r2SCAN, harmonic run on Zr2AlC MAX phase [P63/mmc], element: Al finished: square root of the one-axis MSD of aluminum atoms at 298 K calculated with the r²SCAN functional = 0.123 Å